LAK on r2SCAN geometries gives GaAs (space group F-43m) doped with 3.4×10²⁰ cm⁻³ Hf occupying 1.56% of the Ga sublattice (without spin-orbit coupling, periodic arrangement of neutral dopant atoms, undoped bulk r2SCAN cell dimensions) (remark: not checked against measurements; one dopant per cell can't show mixed charge states) a number of free carriers per dopant atom in the host bands of 0.00.
r²SCAN predicts that SiGe (space group F-43m) doped with 3.7×10²⁰ cm⁻³ O occupying 1.56% of the Si sublattice (non-SOC calculation, atomically ordered alloy, regular array of charge-neutral dopants, local symmetry 3m, undoped lattice constants from r2SCAN) (remark: not checked against measurements; another form is close in energy, and other methods may prefer it; one dopant per cell can't show mixed charge states) has a number of free carriers per dopant atom in the host bands of 0.00.
r²SCAN predicts that MgZnO2 in space group Pmc2₁ doped to 2.6×10²¹ cm⁻³ with W on the Zn sublattice (12.5% of sites) (ordered alloy, charge-neutral dopants repeated periodically, cell at the pristine-host r2SCAN lattice, dopant site symmetry m (Cs), spin-orbit omitted) (remark: not checked against measurements; the host is distorted throughout the cell; another form is close in energy, and other methods may prefer it; one dopant per cell can't show mixed charge states) has a number of free carriers per dopant atom in the host bands of 0.00.
TASK on r2SCAN geometries gives P-4m2 InAlP2 with 6.8×10²⁰ Ge atoms/cm³ occupying 6.25% of the In positions (ordered alloy, periodically repeated neutral dopants, lattice constants fixed at the undoped r2SCAN values, no SOC) (remark: not checked against measurements; one dopant per cell can't show mixed charge states) a number of free carriers per dopant atom in the host bands of 0.00.
r²SCAN predicts that GaAs (F-43m) with F on 3.12% of the As sites (6.9×10²⁰ cm⁻³) (periodic neutral dopants on C_2v sites, pristine r2SCAN cell, no SOC) (remark: not checked against measurements; one dopant per cell can't show mixed charge states) has a number of free carriers per dopant atom in the host bands of 0.00.
r²SCAN predicts that lutetium-doped In2O3 (Ia-3) containing 4.8×10²⁰ cm⁻³ of substitutional Lu_In (1.56% of that sublattice) (charge-neutral periodic doping, site bonded to 6 oxygen atoms, cell fixed to the undoped r2SCAN lattice, dopant site symmetry 2, no spin-orbit interaction) (remark: not checked against measurements; another form is close in energy, and other methods may prefer it) has a number of free carriers per dopant atom in the host bands of 0.00.
TASK on r2SCAN geometries gives BP (space group F-43m) doped with 6.7×10²⁰ cm⁻³ O occupying 1.56% of the P sublattice (ordered neutral dopants, r2SCAN lattice parameters of the pristine host, site symmetry 3m, spin-orbit coupling neglected) (remark: not checked against measurements; one dopant per cell can't show mixed charge states) a number of free carriers per dopant atom in the host bands of 0.00.
r²SCAN predicts that AlN (P63mc) with C on 1.39% of the Al sites (6.7×10²⁰ cm⁻³) (periodic array of neutral dopants, at the undoped r2SCAN lattice, site symmetry m, no spin-orbit coupling) (remark: not checked against measurements; another form is close in energy, and other methods may prefer it; one dopant per cell can't show mixed charge states) has a number of free carriers per dopant atom in the host bands of 0.00.
TASK on r2SCAN geometries predicts that ZnS in the cubic F-43m structure with 3.12% of the Zn atoms replaced by Ga (8.0×10²⁰ cm⁻³) (without spin-orbit coupling, periodic arrangement of neutral dopant atoms, undoped bulk r2SCAN cell dimensions) (remark: not checked against measurements; one dopant per cell can't show mixed charge states) has a number of free carriers per dopant atom in the host bands of 0.00.
HSE06 on r2SCAN geometries predicts that Se-doped 4H-SiC (P6₃mc, 3.0×10²¹ cm⁻³, 6.25% of Si sites substituted) (neutral dopant in a periodic supercell, quasi-cubic site with 4 C neighbors, undoped r2SCAN lattice parameters, C_s site symmetry, without SOC) (remark: not checked against measurements; another form is close in energy, and other methods may prefer it; one dopant per cell can't show mixed charge states) has a number of free carriers per dopant atom in the host bands of 0.00.
HSE06 on r2SCAN+rVV10 geometries gives W-doped 2H-MoTe2 (P63/mmc) with 4.17% of Mo sites substituted (5.4×10²⁰ cm⁻³) (layered bulk, periodic dopants (q = 0), undoped r2SCAN+rVV10 cell, w/o SOC) (remark: not checked against measurements) a number of free carriers per dopant atom in the host bands of 0.00, a computed E_g (undoped host) of 1.180 eV and a computed eigenvalue gap between occupied and empty bands of the doped system on the k-mesh used of 1.184 eV.
TASK on r2SCAN geometries gives heavily As-doped GaN (P6₃mc) at a doping level of 6.1×10²⁰ cm⁻³ (1.39% of N replaced) (without spin-orbit coupling, periodic arrangement of neutral dopant atoms, undoped bulk r2SCAN cell dimensions) (remark: not checked against measurements) a number of free carriers per dopant atom in the host bands of 0.00.
r²SCAN gives GaN (P63mc) with Sc on 1.39% of the Ga sites (6.1×10²⁰ cm⁻³) (periodic array of neutral dopants, at the undoped r2SCAN lattice, no spin-orbit coupling) (remark: not checked against measurements) a number of free carriers per dopant atom in the host bands of 0.00.
r²SCAN predicts that InGaZnO4 (R3m) with S on 1.56% of the O sites (7.7×10²⁰ cm⁻³) (crystal with Ga and Zn in separate layers, periodic array of neutral dopants, site beside 1 Ga and 3 Zn, at the undoped r2SCAN lattice, site symmetry 3m, no spin-orbit coupling) (remark: not checked against measurements; another form is close in energy, and other methods may prefer it) has a number of free carriers per dopant atom in the host bands of 0.00.
LAK on r2SCAN geometries gives 3C-SiC (space group F-43m) with 1.56% of the C atoms replaced by Zn (7.6×10²⁰ cm⁻³) (without spin-orbit coupling, periodic arrangement of neutral dopant atoms, undoped bulk r2SCAN cell dimensions) (remark: not checked against measurements; one dopant per cell can't show mixed charge states) a number of free carriers per dopant atom in the host bands of 0.00.
LAK on r2SCAN geometries predicts that 3C-SiC (F-43m) with Pb on 3.12% of the C sites (1.5×10²¹ cm⁻³) (periodic array of neutral dopants, at the undoped r2SCAN lattice, no spin-orbit coupling) (remark: not checked against measurements) has a number of free carriers per dopant atom in the host bands of 0.00.